Computed values

[r²SCAN+U] copper(I) vanadate in C2/c, No. 15, (11-2) face, on: cation: E_ads (H2O, metal/metalloid ion site) = -0.92 eV, E_ads (NH3, metal/metalloid ion site) = -1.35 eV, relative energy of adsorption ΔE_ad(H2O) − ΔE_ad(NH3) at a surface metal or metalloid ion = 0.43 eV
[r²SCAN+U] ramsdellite titanium dioxide, (100) face, on: cation: E_ads (H2O, metal/metalloid ion site) = -1.10 eV, E_ads (NH3, metal/metalloid ion site) = -1.28 eV, relative energy of adsorption ΔE_ad(H2O) − ΔE_ad(NH3) at a surface metal or metalloid ion = 0.18 eV
[DFT-r2SCAN] B-Ta2O5 in C2/c, (100) surface, on: cation (remark: with the H2O split): E_ads (H2O, metal/metalloid ion site) = -1.06 eV, relative energy of adsorption ΔE_ad(H2O) − ΔE_ad(NH3) at a surface metal or metalloid ion = 0.26 eV
[r²SCAN+U] Ca2O9Ti5 in P-1, No. 2, (12-3) face (remark: with the H2O split): E_ads (H2O, metal/metalloid ion site) = -2.19 eV, relative energy of adsorption ΔE_ad(CO) − ΔE_ad(H2O) at a surface metal or metalloid ion = -0.45 eV
[r²SCAN+U] LuO3Ti perovskite, (100) face (remark: with the H2O split): E_ads (H2O, metal/metalloid ion site) = -2.20 eV, relative energy of adsorption ΔE_ad(CO) − ΔE_ad(H2O) at a surface metal or metalloid ion = 0.90 eV
[DFT-r2SCAN] IrO6Y2 in P21/c, No. 14, (10-2) face: E_ads (H2O, metal/metalloid ion site) = -1.23 eV, E_ads (NH3, metal/metalloid ion site) = -1.28 eV, relative energy of adsorption ΔE_ad(H2O) − ΔE_ad(NH3) at a surface metal or metalloid ion = 0.05 eV
[DFT-r2SCAN] Li2MgPtTi2O8 in P43212, (001) surface, on: cation (remark: with the H2O split): E_ads (H2O, metal/metalloid ion site) = -1.45 eV, relative energy of adsorption ΔE_ad(H2O) − ΔE_ad(NH3) at a surface metal or metalloid ion = 0.48 eV
[DFT-r2SCAN] petedunnite (CaO6Si2Zn) in C2/c, No. 15, (110) face, on: cation (remark: with the H2O split): E_ads (H2O, metal/metalloid ion site) = -1.67 eV, relative energy of adsorption ΔE_ad(H2O) − ΔE_ad(NH3) at a surface metal or metalloid ion = -0.49 eV
[r²SCAN+U] PdMoO4 in C2/c, (110) surface, on: cation: E_ads (H2O, metal/metalloid ion site) = -0.32 eV, E_ads (NH3, metal/metalloid ion site) = -0.87 eV, relative energy of adsorption ΔE_ad(H2O) − ΔE_ad(NH3) at a surface metal or metalloid ion = 0.55 eV
[DFT-r2SCAN] cubic hafnium molybdate in P213, No. 198, (100) face, on: cation: E_ads (H2O, metal/metalloid ion site) = -1.33 eV, E_ads (NH3, metal/metalloid ion site) = -1.57 eV, relative energy of adsorption ΔE_ad(H2O) − ΔE_ad(NH3) at a surface metal or metalloid ion = 0.25 eV
[r²SCAN+U] FeGe2MgO6 in C2/c, No. 15, (110) face (remark: with the H2O split): E_ads (H2O, metal/metalloid ion site) = -1.16 eV, relative energy of adsorption ΔE_ad(CO) − ΔE_ad(H2O) at a surface metal or metalloid ion = 0.54 eV
[r²SCAN+U] calcite-type chromium borate, (10-14) face, on: cation: E_ads (H2O, metal/metalloid ion site) = -1.48 eV, E_ads (NH3, metal/metalloid ion site) = -1.73 eV, relative energy of adsorption ΔE_ad(H2O) − ΔE_ad(NH3) at a surface metal or metalloid ion = 0.25 eV
[r²SCAN+U] AlIrV2O8 in C2/m, (110) surface: E_ads (H2O, metal/metalloid ion site) = -1.37 eV, E_ads (NH3, metal/metalloid ion site) = -2.04 eV, relative energy of adsorption ΔE_ad(H2O) − ΔE_ad(NH3) at a surface metal or metalloid ion = 0.67 eV
[r²SCAN+U] Co5CuKLi8O20Si5 in Pc, No. 7, (010) face: E_ads (H2O, metal/metalloid ion site) = -0.94 eV, E_ads (CO, metal/metalloid ion site) = -0.26 eV, relative energy of adsorption ΔE_ad(CO) − ΔE_ad(H2O) at a surface metal or metalloid ion = 0.69 eV
[r²SCAN+U] MoO8RbVZn2 in P21/c, No. 14, (20-1) face, on: cation: E_ads (H2O, metal/metalloid ion site) = -0.76 eV, E_ads (NH3, metal/metalloid ion site) = -1.13 eV, relative energy of adsorption ΔE_ad(H2O) − ΔE_ad(NH3) at a surface metal or metalloid ion = 0.37 eV
[r²SCAN+U] spinel magnesium cobaltite, (100) face, on: cation: E_ads (H2O, metal/metalloid ion site) = -0.95 eV, E_ads (NH3, metal/metalloid ion site) = -1.22 eV, relative energy of adsorption ΔE_ad(H2O) − ΔE_ad(NH3) at a surface metal or metalloid ion = 0.28 eV
[r²SCAN+U with 3 eV on V] vanadium monoxide in Cmcm, No. 63, (110) face, on: cation, u: V 3 (remark: with the H2O split): E_ads (H2O, metal/metalloid ion site) = -1.23 eV, relative energy of adsorption ΔE_ad(CO) − ΔE_ad(H2O) at a surface metal or metalloid ion = 0.08 eV
[DFT-r2SCAN] CuO3Ta in C2/m, No. 12, (001) face, on: cation: E_ads (H2O, metal/metalloid ion site) = -1.32 eV, E_ads (NH3, metal/metalloid ion site) = -1.71 eV, relative energy of adsorption ΔE_ad(H2O) − ΔE_ad(NH3) at a surface metal or metalloid ion = 0.39 eV
[r²SCAN+U] WO3 in Cc, (20-1) surface, on: cation: E_ads (H2O, metal/metalloid ion site) = -1.51 eV, E_ads (NH3, metal/metalloid ion site) = -1.86 eV, relative energy of adsorption ΔE_ad(H2O) − ΔE_ad(NH3) at a surface metal or metalloid ion = 0.36 eV
[r²SCAN+U] PtTi15O32 in I-4m2, (101) surface, on: cation: E_ads (H2O, metal/metalloid ion site) = -1.03 eV, E_ads (NH3, metal/metalloid ion site) = -1.24 eV, relative energy of adsorption ΔE_ad(H2O) − ΔE_ad(NH3) at a surface metal or metalloid ion = 0.21 eV
[DFT-r2SCAN] AlCoO3 in Pna21, No. 33, (100) face (remark: with the H2O split): E_ads (H2O, metal/metalloid ion site) = -3.40 eV
[DFT-r2SCAN] clinopyroxene zinc metasilicate, (010) face: E_ads (H2O, metal/metalloid ion site) = -0.96 eV, E_ads (NH3, metal/metalloid ion site) = -1.11 eV, relative energy of adsorption ΔE_ad(H2O) − ΔE_ad(NH3) at a surface metal or metalloid ion = 0.15 eV
[r²SCAN+U] TaWO5 in C2/c, (100) surface: E_ads (H2O, metal/metalloid ion site) = -1.13 eV, E_ads (CO, metal/metalloid ion site) = -0.51 eV, relative energy of adsorption ΔE_ad(CO) − ΔE_ad(H2O) at a surface metal or metalloid ion = 0.62 eV
[r²SCAN+U] molybdenum(III) oxide in Ia-3, No. 206, (111) face, on: cation (remark: with the H2O split): E_ads (H2O, metal/metalloid ion site) = -1.71 eV, relative energy of adsorption ΔE_ad(CO) − ΔE_ad(H2O) at a surface metal or metalloid ion = 0.64 eV
[DFT-r2SCAN] ScSb5O14 in P-1, (100) surface, on: cation (remark: with the H2O split): E_ads (H2O, metal/metalloid ion site) = -1.44 eV, relative energy of adsorption ΔE_ad(H2O) − ΔE_ad(NH3) at a surface metal or metalloid ion = 0.15 eV
[r²SCAN+U] vanadyl arsenate in P212121, No. 19, (100) face, on: cation: E_ads (H2O, metal/metalloid ion site) = -0.04 eV, E_ads (NH3, metal/metalloid ion site) = -0.93 eV, relative energy of adsorption ΔE_ad(H2O) − ΔE_ad(NH3) at a surface metal or metalloid ion = 0.89 eV
[DFT-r2SCAN] Al4O8Sn in C2/m, No. 12, (20-1) face, on: cation: E_ads (H2O, metal/metalloid ion site) = -0.91 eV, E_ads (NH3, metal/metalloid ion site) = -1.19 eV, relative energy of adsorption ΔE_ad(H2O) − ΔE_ad(NH3) at a surface metal or metalloid ion = 0.28 eV
[DFT-r2SCAN] BaVO2(PO4) in P21/c, (10-2) surface: E_ads (H2O, metal/metalloid ion site) = -0.72 eV, E_ads (NH3, metal/metalloid ion site) = -0.70 eV, relative energy of adsorption ΔE_ad(H2O) − ΔE_ad(NH3) at a surface metal or metalloid ion = -0.02 eV
[r²SCAN+U] Cu2O11Ti5 in P-1, No. 2, (100) face (remark: with the H2O split): E_ads (H2O, metal/metalloid ion site) = -1.71 eV
[DFT-r2SCAN] Ga3IrO6 in P21/m, (100) surface, on: cation: E_ads (H2O, metal/metalloid ion site) = -1.42 eV, E_ads (NH3, metal/metalloid ion site) = -2.14 eV, relative energy of adsorption ΔE_ad(H2O) − ΔE_ad(NH3) at a surface metal or metalloid ion = 0.71 eV
[DFT-r2SCAN] BCoO3 in R-3c, No. 167, (10-14) face, on: cation: E_ads (H2O, metal/metalloid ion site) = -1.57 eV, E_ads (NH3, metal/metalloid ion site) = -2.10 eV, relative energy of adsorption ΔE_ad(H2O) − ΔE_ad(NH3) at a surface metal or metalloid ion = 0.52 eV